- Ca₂Rh₅B₄ (Fmmm): DFT (r2SCAN) plasma energy 3.45 eV, root-mean-square Fermi velocity 3.99 ×10⁵ m/s, electrical resistivity times electron MFP 18.9 ×10⁻¹⁶ Ω m², lowest plasma frequency ω_p 3.08 eV, plasma frequency along the direction where it is highest 3.72 eV, electrical resistivity times electron mean free path (ρ·λ) for transport along the best axis 17.5 ×10⁻¹⁶ Ω m²
- Ti₃VSb₂(PO₄)₆ (R3): r2SCAN+U electric field gradient V_zz at V -0.077 ×10²¹ V/m², quadrupole asymmetry parameter for vanadium 0.09, V quadrupolar coupling constant C_Q (absolute value) 0.097 MHz, highest nuclear quadrupole resonance frequency of vanadium 0.021 MHz
- Tl₂HCl₃ (P-1): r2SCAN+rVV10 calculated spin-orbit-corrected direct band-gap energy 3.49 eV
- ZnIrTeO₆ (P-31c): DFT (r2SCAN) average Zn Bader charge 1.46 e, average Ir Bader charge 1.82 e, average Te Bader charge 3.28 e, average O Bader charge -1.09 e
- Ru₃P₂ (P-3m1): DFT (r2SCAN) Fermi-level DOS projected onto Ru 4d orbitals (per eV per Ru atom) 0.58, Fermi-level DOS projected onto P 3p orbitals (per eV per P atom) 0.11
- V3O5F (P-1): r2SCAN+U effective mass of electrons at an angle of 15° to [110] 1.8 m_e, effective mass of electrons at an angle of 25° to [1−11] 2.8 m_e, effective mass of electrons at an angle of 11° to [10−1] 12 m_e
- BaAg₂Al₅ (Immm): DFT (r2SCAN) mean imaginary dielectric constant ε₂ due to interband transitions at wavelengths of 800 to 2500 nm 26
- V₂FeRh (Pmma): DFT (r2SCAN) plasma energy 2.75 eV, root-mean-square Fermi velocity 2.16 ×10⁵ m/s, electrical resistivity times electron MFP 15.6 ×10⁻¹⁶ Ω m², lowest plasma frequency ω_p 1.03 eV, plasma frequency along the direction where it is highest 3.43 eV, electrical resistivity times electron mean free path (ρ·λ) for transport along the best axis 10.3 ×10⁻¹⁶ Ω m²
- Sr₂BiGeS₅ (Cmc2₁): r2SCAN+rVV10 plasma energy 2.42 eV, root-mean-square Fermi velocity 12.0 ×10⁵ m/s, electrical resistivity times electron MFP 101 ×10⁻¹⁶ Ω m², lowest plasma frequency ω_p 0.12 eV, plasma frequency along the direction where it is highest 4.18 eV, electrical resistivity times electron mean free path (ρ·λ) for transport along the best axis 33.7 ×10⁻¹⁶ Ω m²
- Cu2NiO4 (C2/m): hybrid DFT (HSE06) calculated band gap E_g 1.6 eV
- V₂RhIr (Cmmm): DFT (r2SCAN) formation energy per atom -0.5 eV per atom
- C₁₁H₁₆N₂O₂SiW (P-1): r2SCAN+rVV10 hole eff. mass (3° from a) 2.9 m_e